Compound; Space group; System; Functional; Remark; Work function φ [eV]
orthorhombic Ba3Ag5 (110) surface; Cmcm, #63; 8.9 Å thin film; DFT (r2SCAN); -; 2.6
monoclinic NaSO2 (001) surface; P2/c, #13; 11.5 Å thin film; DFT (PBEsol); -; 3.9
orthorhombic Nb5Ru6Pd (001) surface; Immm, #71; 12.7 Å thin film; hybrid DFT (HSE06); -; 4.6
molybdenum phosphide; -; (110)-cut slab, thickness: approx. 8 Å; TM; -; 4.4
rhombohedral Co2Pt2Ni3 (11-20) surface; R-3m, #166; 5.2 Å thin film; DFT (PBEsol); -; 4.8
trigonal TaMo5 (11-20) surface; P-3m1, #164; 6.7 Å thin film; hybrid DFT (HSE06); -; 4.8
rhombohedral Sc4RhNi2 (0001) surface; R-3m, #166; 21.6 Å thin film; DFT (r2SCAN); -; 2.7
MoVS3Se; -; sheet; hybrid DFT (HSE06); doubtful; 6.0